Calculated properties

Calculations on a Ni substitutional on Al in normal spinel MgAl2O4 with r2SCAN meta-GGA yield a number of unpaired electrons (q = +1) of 0.0, a number of unpaired electrons (q = 0) of 1, a number of unpaired electrons (q = -1) of 2, a Ni site-projected magnetic moment inside the PAW augmentation sphere, defect charge 0 of 0.83 μ_B and a Ni site-projected magnetic moment inside the PAW augmentation sphere, defect charge -1 of 1.63 μ_B.

With r2SCAN+rVV10, we obtain for the Nb monomer on monolayer WS2 (unreacted on the surface) (remark: this method missed its lab check; the intact adatom is only metastable) an atomic binding energy to the surface, referenced to the atom in vacuum (positive if bound) of 2.05 eV.

With DD-r2SCAN, we obtain for a substitutional C dopant complexed with a substitutional C dopant in diamond-cubic Ge [#227] (total spin moment of 0 μB in the -2 charge state and 1 μB in the -3 charge state, with a metastable structure in the -2 charge state) (remark: the pair isn't bound at some charges) a configuration coordinate displacement ΔQ for the -2/-3 transition of 1.87 amu^½ Å and a maximum ionic displacement between the -2 and -3 charge states of 0.09 Å.

With DFT-LDA, we obtain for perovskite CaTiO3 with 3 Nd for Ca and 3 Al for Ti in 8 formula units (one quasi-random cell, stress-free, space group P1, pseudocubic axes a ≤ b ≤ c, single domain at 0 K and fixed strain) (remark: the same calculation in r2SCAN+rVV10 missed its lab check; the perovskite cell's tilts and polarity may come from its cation order; the cell is polar, so this may be a frozen ferroelectric's response; r2SCAN+rVV10 overestimates undoped CaTiO3's permittivity) a lowest eigenvalue of ε(0) of 35.8, an intermediate principal value of the static permittivity tensor of 53.0 and a static dielectric constant εs (largest principal component) of 63.1.

With optB86b-vdW on r2SCAN geometries, we obtain for Au dissolved in VN [#187] (chemical potentials bounded by the elemental phases or spontaneous vacancy formation, competing compounds not considered) (remark: the same calculation in r2SCAN missed its lab check; this route is in doubt) an equilibrium activation energy for diffusion by the V vacancy mechanism, relative to its most stable site (V-rich limit) of 7.05 eV, an activation energy for N-vacancy-mediated diffusion at equilibrium under V-rich conditions, referenced to the most stable site of 5.03 eV, an activation energy for V-vacancy-mediated diffusion at equilibrium under N-rich conditions, referenced to the most stable site of 4.32 eV and an equilibrium activation energy for diffusion by the N vacancy mechanism, relative to its most stable site (N-rich limit) of 13.23 eV.

With r2SCAN meta-GGA, we obtain for self-trapped holes (a peroxide at charge +2) in amorphous In-Ga oxide (In:Ga = 1:5) (Fermi level at the conduction band minimum, against the perfect film) (remark: a learned potential made the glass; not checked against measurements, and a related check on crystals missed) a site-to-site scatter (1σ) in formation energy at the VBM, charge +2 of 0.32 eV.

With HSE06 on r2SCAN geometries, we obtain for an O atom (bonded to 4 In at 2.22 to 2.32 Å) in In2O3 with an amorphous structure (non-defective cell, melt-quench realization 5) (remark: such values missed their lab check; a learned potential made the glass; the sign means little, as η is near 1) a C_Q(¹⁷O) of 2.22 MHz.

With r2SCAN meta-GGA, we obtain for an extra Ta atom in amorphous Ni60Nb40 (relaxed from the largest voids, mean over sites) (remark: not checked against measurements; a learned potential made the glass) a solution energy with bulk tantalum as the reference state of 0.63 eV and an E_sol at the TS of the minimum-barrier hop (vs. bulk Ta) of 2.26 eV.

With HISS, we obtain for an Si2=N• dangling bond near the Si2N2O/Si(001) interface (3.2 Å into the amorphous Si2N2O from interface 2, total charge 0, reaction: N• + H2 → N-H + H) (remark: one path at one site in one model; only one step of a longer route, starting from an intermediate; not checked against measurements) a reverse activation energy of 1.16 eV.

With vdW-DF2, we obtain for MgCp2 on bare Ir(111) (coverage 0.98 per nm², reacted: split into MgC5H5 (on Ir) and C5H5 (on Ir), 5 Mg-C bonds opened) (remark: the same calculation in r2SCAN+rVV10 missed its lab check; other products may be lower) an E_ads for reactive adsorption from the gas phase (negative if exothermic) of -2.01 eV.

Calculations on an O atom (bonded to C and Ti) of intact adsorbed Ti(OMe)4 on clean (111) surface of rhodium (coverage = 1.01/nm2) with PBEsol ΔSCF on r2SCAN+rVV10 geometries (remark: its lab check passed, but had no case like this) yield an O 1s core-level binding energy (CLBE, Fermi-level reference, aligned to one measured peak) of 530.83 eV.

Calculations on a Zn atom (bonded to 4 O; 3.63 Å from the defect) at an O vacancy (charge +2; the missing O was bonded to 1 Ga and 2 Zn; nearest metals Zn at 2.3 Å, Zn at 2.6 Å, Ga at 2.9 Å, Zn at 3.1 Å and Zn at 3.1 Å) in amorphous Ga-Zn mixed oxide with a molar Ga-to-Zn ratio of 1:2 with LAK on r2SCAN geometries (remark: such values missed their lab check; a learned potential made the glass; the sign means little, as η is near 1) yield a ⁶⁷Zn quadrupolar coupling constant C_Q of -27.5 MHz.

Calculations on a surface Hf atom (bonded to 6 O, and to Cl of the adsorbate; 1.1 Å below the adsorbate-free surface's top heavy atom; one of 2 alike) beside intact adsorbed SiCl4 on bare (001) surface of monoclinic HfO2 (coverage = 0.95/nm2) with r2SCAN ΔSCF on r2SCAN+rVV10 geometries (remark: its lab check passed, but had no case like this; the surface is metastable, as it has a lower form; its calibration, in a metal, may not carry over; at best metastable, as a reacted form is lower; less sure for a transition metal in a compound) yield a binding energy Eb of the hafnium 4f7/2 level with respect to the vacuum level of the surface without adsorbates (calibrated to one measured line) of 22.29 eV.

Calculations on the reaction Cu(hfac)(cod)* → Cu(cyclo[CH2CH2CHCHCH2CHCHCH])(hfac)* + H* on Al-terminated θ-CuAl2(001) precovered with 13.7 H per nm² (1.83 nm² cell, cod: 1,5-cyclooctadiene, hfac: hexafluoroacetylacetonate) with harmonic transition-state theory on RPBE//rev-vdW-DF2 (remark: the surface itself rearranges; the layer rearranges into a higher form than its reference, and a lower one may exist; may include a further rebuilding of the surface; any barrier to entering the layer is left out; may be too fast, as any rise to the separated fragments isn't counted) yield a log10(reaction probability per collision from the gas) at 300 °C, site blocking by the layer ignored of -19.2.

With LAK on r2SCAN geometries, we obtain for an O atom (bonded to 2 In, 1 Ga and 1 Zn; 3.04 Å from the defect) at an O vacancy with one H 4.0 Å away (charge -1; as H on metal; the missing O was bonded to 2 In and 1 Ga; the metals nearest to the vacant site are Zn at 1.7 Å, In at 2.0 Å, In at 2.5 Å, Zn at 3.0 Å and Ga at 3.5 Å) in amorphous InGaZnO4 (cooled at 270 K/ps) (remark: such values missed their lab check; a learned potential made the glass; it may ionize in a larger cell; metals trap two of the electrons, and in HSE06 such forms are almost never as stable as charge +1) a C_Q(¹⁷O) of 1.67 MHz.

With RPBE//rev-vdW-DF2, we obtain for iodine loss from adsorbed MoI2 (MoI2* → MoI* + I*) on the Mo/Si-terminated (110) slab of tetragonal MoSi2 (remark: the saddle has no imaginary mode on a rigid slab) an activation barrier relative to the adsorbed reactant of 0.79 eV.

Calculations on an H atom (neighbours In at 1.89 Å (which has 4 O), In at 1.99 Å (5 O); nearest O at 2.59 and 2.83 Å) at an O vacancy holding one H (charge 0; as H on metal; the missing O was bonded to 2 In and 1 Ga; nearest metals Ga at 2.0 Å, In at 2.0 Å, In at 2.1 Å, In at 3.7 Å and Ga at 3.7 Å) in amorphous In-Ga oxide (In:Ga = 1:1) with r2SCAN meta-GGA (remark: a learned potential made the glass; it may ionize in a larger cell; this form is never the stable one in HSE06) yield an integrated s spin density within the atom's PAW sphere of 0.032 electrons.

With r2SCAN+rVV10, we obtain for the etch step CF4(g) → CF3 (on 1 Ru) + F (on 1 Ru), where the CF3 is held only through its F, with no bond from its C to the surface (CF4 breaking its C-F bond) on clean (110) surface of RuO2 (simulation cell with a 1.18 nm² cross-section parallel to the surface) (remark: not checked against measurements; a far lower form of the product probably exists; r2SCAN+rVV10's magnetism here may be an artefact) a reverse activation energy of 0.09 eV.

Calculations on the step along [011] on the (100) surface of Pt [Fm-3m] (unreconstructed, one layer high, from the vicinal (7 -1 1) surface with terraces 9.7 Å wide, mean over the Pt atoms with 8 neighbours within 3.32 Å) with GGA-PBEsol yield a displacement u⊥ from the bulk lattice site (normal to the vicinal plane, positive outwards) of -0.08 Å, an average bond length change relative to bulk of -1.2 % and an εd − EF (occupied states only) of -2.67 eV.

With TASK, we obtain for interstitial O near SiO2 on the (0001)/(000-1) faces of 4H-SiC, model 3 (5.6 Å from interface 1 into the 4H-SiC, Si-face (0001) 4H-SiC in contact with SiO2, 1×C + 2×Si bonds for Q = +2, 4×Si bonds for Q = -2) (remark: one site in one model; a metastable level in HSE06; a charge may be bound only by the small cell; its depth differs with its charge; the same calculation in HSE06 missed its lab check) an E(-1/-2) − EV in terms of the 4H-SiC valence band edge of 1.05 eV.

With ωB97M-V/SMD//B3LYP-D4, we obtain for Si-N cleavage by aqueous HO2⁻ (O-O bond preserved) in a Si(CH3)2(NH2)-NHSiH3 cluster representing SiCN (3 additional explicit H₂O, etchant at 1 mol L⁻¹, associative reaction path) (remark: this method missed its lab check) an electronic energy of the reactant complex relative to the isolated reactants of -42.7 kJ/mol, an electronic energy of the first transition state (Si-O bond formation) relative to the separated reactants of -9.5 kJ/mol, a relative electronic energy of the adduct intermediate (separated reactants set to zero) of -22.1 kJ/mol, an E_elec(TS2, Si–N breaking and H transfer) − E_elec(separated reactants) of 11.3 kJ/mol and an electronic energy of the exit-channel complex relative to the separated-reactant asymptote of -61.9 kJ/mol.

With r2SCAN+rVV10, we obtain for the reaction AsH3(g) → AsH2* + H* (dissociative adsorption; AsH2 goes to the In atom and H to the P atom) at two top atoms that face each other across a trough (bare In and bare P) on bare InP (110) surface (calculated in a cell of 1.47 square nanometers) a saddle-point distance R(As···In) of the bond formed in the reaction of 2.70 Å, a saddle-point distance R(H···P) of the bond formed in the reaction of 1.71 Å, a TS bond length of the scissile As-H bond of 1.84 Å and a lower bound on the magnitude of the unstable-mode frequency at the transition state of 640 1/cm.

With LAK, we obtain for an O vacancy in a stack of monoclinic HfO2(010) between Mo(110) electrodes (6.7 Å from the electrode's outer plane at interface 1, in the monoclinic HfO2, at a site bonded to 4 Hf, 9.4×10¹³ per cm²) (remark: one site in one model) a charge state q(EF = EF,electrode) of 0.00 e and a number of electrons transferred from the defect to the electrode (Bader) of 0.01.

With optB86b-vdW on r2SCAN geometries, we obtain for Na at an interstitial site in ZrSi2 [#63] (remark: not checked against measurements; it pushes an atom of Si off its site) an E_sol(Na) vs. bulk Na of 4.38 eV.

Calculations on Sn migration by the vacancy mechanism in TiSi [Pnma] (on Si's site, paired with a vacancy of Si, axes b < c < a, rich limits set by the pure elements or spontaneous vacancies, ignoring other compounds) with PBEsol on r2SCAN geometries (remark: the same calculation in r2SCAN missed its lab check; diffusion in real samples may be far faster) yield a diffusion activation energy at the equilibrium vacancy concentration under Ti-rich conditions of 4.22 eV and a diffusion activation energy at the equilibrium vacancy concentration under Si-rich conditions of 5.93 eV.

With G0W0@ωB97X-D3(BJ)//ωB97X-D3(BJ), we obtain for gaseous Si(allyl)(OMe)3 (name: (allyl)trimethoxysilane) an electron binding energy of occupied level 1, numbered downward from the highest with degenerate levels taken together of 9.4 eV, an electron binding energy of occupied level 2, numbered downward from the highest with degenerate levels taken together of 10.9 eV, an electron binding energy of occupied level 3, numbered downward from the highest with degenerate levels taken together of 11.1 eV, an electron binding energy of occupied level 4, numbered downward from the highest with degenerate levels taken together of 11.6 eV, an electron binding energy of occupied level 5, numbered downward from the highest with degenerate levels taken together of 12.3 eV and an electron binding energy of occupied level 6, numbered downward from the highest with degenerate levels taken together of 12.4 eV.

Calculations on H at an interstitial site complexed with a Ca substitutional on Ga in hexagonal GaN (charge +1, spin 1/2, about C1 symmetry, nucleus: Ga with 4 N at 1.92 to 1.96 Å, 1.96 Å from the atom with the most spin) with r2SCAN on HSE06 geometries (remark: the isotropic part lacks core polarization; in a test radical the isotropic part was over 25% off the all-electron value) yield an isotropic hyperfine parameter a(⁶⁹Ga) of -93.4 MHz and a ⁶⁹Ga anisotropic hyperfine parameter b (A∥ = a + 2b) of 2.65 MHz.

Calculations on Co(CH3C(O)CC(CH3)O) adsorbed on Co/Si-terminated CoSi2(110) with RPBE//rev-vdW-DF2 (remark: the same calculation in rev-vdW-DF2 missed its lab check) yield an energy of formation from Co(s), CH4(g), H2O(g) and H2(g) of 5.42 eV.

Calculations on a Ge substitutional on Ga complexed with a Fe substitutional on Ga in beta-Ga2O3 (charge +1, spin 5/2, on the Ga site with 4 O at a mean 1.84 Å and the Ga site with 6 O at a mean 2.00 Å, about C1 symmetry, nucleus: Fe with 6 O at 1.93 to 2.22 Å, part of the defect and with the most spin) with PBEsol on HSE06 geometries yield a spin density integrated over the atom's Voronoi cell of 4.050 electrons.

With r2SCAN meta-GGA, we obtain for a Be vacancy complexed with a Li substitutional on Be in wurtzite BeO (in the lowest-energy configuration along its migration path) (remark: the pair may not be bound; a rival form or path lies close; not checked against measurements) a V_rel (q = -3, EF = VBM) of 11.7 Å³ and a relaxation volume in charge state -3 with the Fermi level at the conduction band minimum of -12.0 Å³.

With harmonic transition-state theory on optB88-vdW//rev-vdW-DF2, we obtain for the reaction Ta((CH3)3CN)(HN(CH3)2)(N(CH3)2)(NH)* → Ta((CH3)3CN)(N(CH3)2)(NH)* + HN(CH3)2* on N-terminated ε-TaN(10-11) (remark: the same calculation in rev-vdW-DF2 missed its lab check on barriers; only an estimate, as no saddle converged) a log₁₀ of the forward rate constant kf (s⁻¹) at 200 °C of 7.4, a log₁₀ of the forward rate constant kf (s⁻¹) at 300 °C of 8.6, a log₁₀ of the forward rate constant kf (s⁻¹) at 400 °C of 9.4 and a log10 of the backward rate constant in site⁻¹ s⁻¹ at 300 °C and unit coverages of -3.3.

With HSE06 on r2SCAN geometries, we obtain for an O atom (bonded to 1 In and 3 Zn at 1.97 to 2.10 Å) in amorphous oxide with a metal composition of In:Ga:Zn = 2:1:3 (non-defective cell, melt-quench realization 7) (remark: such values missed their lab check; a learned potential made the glass) a C_Q(¹⁷O) of -3.06 MHz.